Calculated properties

rev-vdW-DF2//r2SCAN+rVV10 gives the removal of one surface atom as Cu(g) on copper (100) surface, bare before adsorption, with 15.8 × 10¹⁴ Cl atoms/cm² adsorbed (in-plane supercell area: 1.01 nm2) (remark: not checked against measurements; a rebuilt layer, which a real surface needn't reach; an upper bound) a ΔE_removal at the most favorable site found, with any ligands drawn from the surface of 3.53 eV.
rev-vdW-DF2//r2SCAN+rVV10 predicts that the removal of one surface atom as NH3(g) on AlN(10-10), with one OH on each top Al and one H on each top N, after adsorbing 1.1 HF per nm² (in-plane supercell area: 0.93 nm2) (remark: not checked against measurements; a rebuilt layer, which a real surface needn't reach; an upper bound; the starting surface has a lower form) has a ΔE_removal at the most favorable site found, with any ligands drawn from the surface of 0.53 eV.
r2SCAN+rVV10 gives the removal of one surface atom as RuBr3(g) on ruthenium (0001) surface, bare before adsorption, with 7.9 × 10¹⁴ Br atoms/cm² adsorbed (in-plane supercell area: 0.76 nm2) (remark: not checked against measurements; an upper bound) a ΔE_removal at the most favorable site found, with any ligands drawn from the surface of 6.99 eV.
r2SCAN+rVV10 gives the removal of one surface atom as MoCl2(g) on Mo(110), with half a layer of O in threefold hollows (2×1), after adsorbing 14.3 Cl per nm² (1.12 nm² cell) (remark: not checked against measurements; a rebuilt layer, which a real surface needn't reach; an upper bound) a ΔE_removal at the most favorable site found, with any ligands drawn from the surface of 3.27 eV.
rev-vdW-DF2//r2SCAN+rVV10 predicts that the removal of one surface atom as SiCl(g) on Si(100)-(2×1), with one OH and one H on each dimer, and every OH on the same side of the row, after replacing 3.4 OH per nm² by Cl (1.18 nm² cell) (remark: not checked against measurements; an upper bound) has a ΔE_removal at the most favorable site found, with any ligands drawn from the surface of 5.83 eV.
HSE06//r2SCAN+rVV10 gives the removal of one surface atom as ZnCl2(g) on initially bare amorphous InGaZnO4, after replacing 0.9 O per nm² by 2 Cl each (1.16 nm² cell) (remark: not checked against measurements; an upper bound; one patch of a glass that a learned potential made) a ΔE_removal at the most favorable site found, with any ligands drawn from the surface of 3.81 eV.
r2SCAN+rVV10 gives the removal of one surface atom as AlH3(g) on aluminum (111) surface, bare before adsorption, with 4.8 × 10¹⁴ H atoms/cm² adsorbed (in-plane supercell area: 0.83 nm2) (remark: not checked against measurements; a rebuilt layer, which a real surface needn't reach; an upper bound) a ΔE_removal at the most favorable site found, with any ligands drawn from the surface of 1.48 eV.
HSE06//r2SCAN+rVV10 gives the removal of one surface atom as H2O(g) on hydroxylated β-Ga₂O₃(010) (5.8 terminal and 5.8 bridging OH/nm²) after adsorption of 0.7 HCl/nm² (in-plane supercell area: 1.37 nm2) (remark: not checked against measurements; an upper bound) a ΔE_removal at the most favorable site found, with any ligands drawn from the surface of 0.62 eV.
RPBE//r2SCAN+rVV10 gives the removal of one surface atom as SnF4(g) on hydroxylated rutile SnO2(110), with 4.7 terminal OH and 4.7 bridging OH per nm², after replacing 4.7 OH per nm² by F (in-plane supercell area: 1.29 nm2) (remark: not checked against measurements; an upper bound; sensitive to the slab's thickness) a ΔE_removal at the most favorable site found, with any ligands drawn from the surface of 5.19 eV.
HSE06//r2SCAN+rVV10 predicts that the removal of one surface atom as GeCl4(g) on Ge(100) slab with HCl uptake of 6.3 molecules per square nanometre, built from the bare p(2×2) surface with buckled dimers (in-plane supercell area: 1.28 nm2) (remark: not checked against measurements; a rebuilt layer, which a real surface needn't reach; an upper bound) has a ΔE_removal at the most favorable site found, with any ligands drawn from the surface of 1.66 eV.
RPBE//r2SCAN+rVV10 predicts that the removal of one surface atom as Rh(g) on rhodium (100) surface, bare before adsorption, with 13.9 × 10¹⁴ O atoms/cm² adsorbed (in-plane supercell area: 1.15 nm2) (remark: not checked against measurements; a rebuilt layer, which a real surface needn't reach; an upper bound; its electronic state is in doubt; r2SCAN+rVV10's magnetism here may be an artefact) has a ΔE_removal at the most favorable site found, with any ligands drawn from the surface of 6.56 eV.
RPBE//r2SCAN+rVV10 predicts that the removal of one surface atom as InCl3(g) on HCl-adsorbed bixbyite In₂O₃(111) (10.1 HCl/nm², initially bare) (in-plane supercell area: 1.78 nm2) (remark: not checked against measurements; a rebuilt layer, which a real surface needn't reach; an upper bound) has a ΔE_removal at the most favorable site found, with any ligands drawn from the surface of -0.13 eV.
HSE06//r2SCAN+rVV10 gives the removal of one surface atom as PF3(g) on F/InP(110) with 8.2 F atoms nm⁻² adsorbed on the originally clean surface (in-plane supercell area: 1.47 nm2) (remark: not checked against measurements; a rebuilt layer, which a real surface needn't reach; an upper bound) a ΔE_removal at the most favorable site found, with any ligands drawn from the surface of 1.03 eV.
r2SCAN+rVV10 predicts that the removal of one surface atom as ZrF4(g) on fluorinated ZrO₂(1̄11) (monoclinic, rearranged, with F) + 4.5 adsorbed HF per nm² (in-plane supercell area: 1.33 nm2) (remark: not checked against measurements; a rebuilt layer, which a real surface needn't reach; an upper bound) has a ΔE_removal at the most favorable site found, with any ligands drawn from the surface of 2.79 eV.
rev-vdW-DF2//r2SCAN+rVV10 predicts that the removal of one surface atom as CO2(g) on 4H-SiC(0001), with one H on each top Si atom, after adsorbing 6.1 O per nm² (in-plane supercell area: 0.98 nm2) (remark: not checked against measurements; a rebuilt layer, which a real surface needn't reach; an upper bound; on the hexagonally stacked one of this polytype's two terraces; this coverage is unstable against its neighbours, or a lower structure was missed) has a ΔE_removal at the most favorable site found, with any ligands drawn from the surface of 6.88 eV.
r2SCAN+rVV10 gives the removal of one surface atom as TiF4(g) on hydroxylated anatase TiO2(001), with 4.7 terminal OH per nm², after adsorbing 4.7 HF per nm² (1.28 nm² cell) (remark: not checked against measurements; a rebuilt layer, which a real surface needn't reach; an upper bound) a ΔE_removal at the most favorable site found, with any ligands drawn from the surface of 3.95 eV.
r2SCAN+rVV10 gives the removal of one surface atom as WCl5(g) on tungsten (110) surface, bare before adsorption, with 14.2 × 10¹⁴ Cl atoms/cm² adsorbed (in-plane supercell area: 0.85 nm2) (remark: not checked against measurements; a rebuilt layer, which a real surface needn't reach; an upper bound) a ΔE_removal at the most favorable site found, with any ligands drawn from the surface of 1.18 eV.
RPBE//r2SCAN+rVV10 predicts that the removal of one surface atom as HfCl4(g) on monoclinic HfO₂(1̄11) bearing 2.3 terminal and 2.3 bridging OH groups per nm², after uptake of 6.1 HCl per nm² (in-plane supercell area: 1.31 nm2) (remark: not checked against measurements; an upper bound) has a ΔE_removal at the most favorable site found, with any ligands drawn from the surface of 2.40 eV.
HSE06//r2SCAN+rVV10 gives the removal of one surface atom as H2O(g) on initially bare α-quartz SiO2(0001), closed by siloxane bridges, after adsorbing 1.4 HF per nm² (1.44 nm² cell) (remark: not checked against measurements; a rebuilt layer, which a real surface needn't reach; an upper bound) a ΔE_removal at the most favorable site found, with any ligands drawn from the surface of 5.10 eV.
r2SCAN+rVV10 gives the removal of one surface atom as SiBr4(g) on initially bare Si0.5Ge0.5(100), with buckled dimers (p(2×2)), after adsorbing 9.8 Br per nm² (in-plane supercell area: 1.23 nm2) (remark: not checked against measurements; a rebuilt layer, which a real surface needn't reach; an upper bound; one random arrangement of the alloy) a ΔE_removal at the most favorable site found, with any ligands drawn from the surface of 0.70 eV.
r2SCAN+rVV10 gives the removal of one surface atom as IrCl3(g) on iridium (111) surface, bare before adsorption, with 3.9 × 10¹⁴ Cl atoms/cm² adsorbed (in-plane supercell area: 0.76 nm2) (remark: not checked against measurements; an upper bound) a ΔE_removal at the most favorable site found, with any ligands drawn from the surface of 8.23 eV.
RPBE//r2SCAN+rVV10 predicts that the removal of one surface atom as Ni(g) on nickel (100) surface, bare before adsorption, with 8.3 × 10¹⁴ S atoms/cm² adsorbed (in-plane supercell area: 0.96 nm2) (remark: not checked against measurements; an upper bound; its electronic state is in doubt) has a ΔE_removal at the most favorable site found, with any ligands drawn from the surface of 5.20 eV.
RPBE//r2SCAN+rVV10 predicts that the removal of one surface atom as NH3(g) on clean (101̄0) surface of GaN following HF adsorption to a coverage of 6.1 molecules/nm² (in-plane supercell area: 0.99 nm2) (remark: not checked against measurements; an upper bound) has a ΔE_removal at the most favorable site found, with any ligands drawn from the surface of 4.68 eV.
RPBE//r2SCAN+rVV10 gives the removal of one surface atom as YCl3(g) on HCl-adsorbed bixbyite Y₂O₃(111) (3.1 HCl/nm², initially bare) (in-plane supercell area: 1.94 nm2) (remark: not checked against measurements; a rebuilt layer, which a real surface needn't reach; an upper bound) a ΔE_removal at the most favorable site found, with any ligands drawn from the surface of 4.95 eV.
rev-vdW-DF2//r2SCAN+rVV10 predicts that the removal of one surface atom as Pt(g) on platinum (110) surface, bare before adsorption, with 2.3 × 10¹⁴ Cl atoms/cm² adsorbed (in-plane supercell area: 0.87 nm2) (remark: not checked against measurements; an upper bound; its electronic state is in doubt; r2SCAN+rVV10's magnetism here may be an artefact) has a ΔE_removal at the most favorable site found, with any ligands drawn from the surface of 5.91 eV.
r2SCAN+rVV10 predicts that the removal of one surface atom as TiF4(g) on TiN(100), bare before modification, with each of 2.8 N per nm² replaced by 3 F (in-plane supercell area: 0.71 nm2) (remark: not checked against measurements; a rebuilt layer, which a real surface needn't reach; an upper bound) has a ΔE_removal at the most favorable site found, with any ligands drawn from the surface of 3.75 eV.
rev-vdW-DF2//r2SCAN+rVV10 gives the removal of one surface atom as Ag(g) on silver (100) surface, bare before adsorption, with 6.0 × 10¹⁴ Cl atoms/cm² adsorbed (in-plane supercell area: 1.33 nm2) (remark: not checked against measurements; an upper bound) a ΔE_removal at the most favorable site found, with any ligands drawn from the surface of 3.12 eV.
r2SCAN+rVV10 predicts that the removal of one surface atom as SiF4(g) on initially bare NiSi(010), in the setting Pnma, whose b is the shortest axis, after adsorbing 10.6 F per nm² (1.13 nm² cell) (remark: not checked against measurements; a rebuilt layer, which a real surface needn't reach; an upper bound; the starting surface has a lower form) has a ΔE_removal at the most favorable site found, with any ligands drawn from the surface of 1.12 eV.
rev-vdW-DF2//r2SCAN+rVV10 predicts that the removal of one surface atom as Ni(g) on Br/NiAl(110) with 13.0 Br atoms nm⁻² adsorbed on the originally clean surface (in-plane supercell area: 0.92 nm2) (remark: not checked against measurements; a rebuilt layer, which a real surface needn't reach; an upper bound) has a ΔE_removal at the most favorable site found, with any ligands drawn from the surface of 5.30 eV.
RPBE//r2SCAN+rVV10 predicts that the removal of one surface atom as H2O(g) on (101̄0) surface of wurtzite ZnO with 1.5 HF per nm² adsorbed on the bare surface (in-plane supercell area: 1.34 nm2) (remark: not checked against measurements; an upper bound) has a ΔE_removal at the most favorable site found, with any ligands drawn from the surface of 1.42 eV.
rev-vdW-DF2//r2SCAN+rVV10 predicts that the removal of one surface atom as H2O(g) on (0001)-oriented α-Al₂O₃ with 5.1 HF/nm² adsorbed on a previously adsorbate-free surface (in-plane supercell area: 1.37 nm2) (remark: not checked against measurements; a rebuilt layer, which a real surface needn't reach; an upper bound) has a ΔE_removal at the most favorable site found, with any ligands drawn from the surface of 2.50 eV.